First-principles data

Ir3Te5Se (Cm, No. 8); PBEsol; N(E) within ~0.4 eV of E_F: 0.231 states/eV per atom; mixing enthalpy with respect to C2/m IrTe2 and C2/m IrSe2: -2.892 meV atom⁻¹
Ta4InTe4Se4 (F-43m), (001) surface, 11.0 Å film; PET-OMAD-S (machine-learned potential); surface formation energy: 0.32 J/m2
Sc2CS (P3m1), (11-20) surface, 5.7 Å film; r2SCAN (remark: doubtful: it includes the strain energy of another functional's geometry); surface formation energy: 0.97 J/m2
α-SnS (Pnma, No. 62), isolated sheet, layer count 3; LDA; electron affinity: 3.74 eV [measured: SnS (Pnma): electron affinity = 3.65 eV (single crystal, 300 K, XPS and IPES)]
Cr3Ag2SeS5Te (P3, No. 143); MACE-MPA-0 (machine-learned potential) (remark: doubtful: the cell and its end members may not have kept one structure); mixing enthalpy with respect to P-62m Ag2Cr3S6Te and P-62m Ag2Cr3Se6Te: -1.129 meV atom⁻¹
WCrP2 (P3m1); PBEsol; N(E) within ~0.4 eV of E_F: 0.563 states/eV per atom
BiGa, thin (110)-oriented layer, ~9 Å thick; LDA; electron affinity: 4.23 eV
TiZrHfN3 (P3m1, No. 156), neutral V_Zr, 24-atom cell, chemical potentials of the pure elements; PET-OMat-S (machine-learned potential); formation enthalpy: 2.61 eV